crystal & space group & system & method & remark & energy of formation [eV/atom] \\
\hline
Ti$_3$NbN$_4$ & #139 & - & DFT (PBE) & - & -1.57 \\
CaP$_3$ & #12 & - & DFT (LDA) & doubtful: it includes the strain energy of another functional's geometry & -0.69 \\
Pt6SiGe2 & P-6 & - & DFT (LDA) & doubtful: it includes the strain energy of another functional's geometry & -0.43 \\
ZrMoS$_4$ & #51 & ultrathin sheet, 1 layer & SevenNet-0 (machine-learned potential) & doubtful: it includes the strain energy of another functional's geometry & -1.05 \\
Cs$_2$CdCl$_2$F$_2$ & #139 & - & PBE+D3(BJ) & - & -2.27 \\
Na$_2$GeTeO$_6$ & #146 & - & MACE-MPA-0 (machine-learned potential) & - & -1.70 \\
Y2AlGaO6 & R-3 & - & revPBE & - & -2.77 \\
ZrTiGe$_2$Si$_2$ & #5 & - & PET-MAD-S 1.6 (machine-learned potential) & - & -0.45 \\
KAgTe & #129 & - & PET-OMAD-S (machine-learned potential) & - & -0.59 \\
Si$_3$C$_2$Sn & #8 & - & DFT (r2SCAN) & - & 0.56 \\
SbAsO$_5$ & #15 & - & DFT (PBE) & - & -1.19 \\
BiSb3Se3Te3 & Pm & - & PBE+D3(BJ) & - & -0.21 \\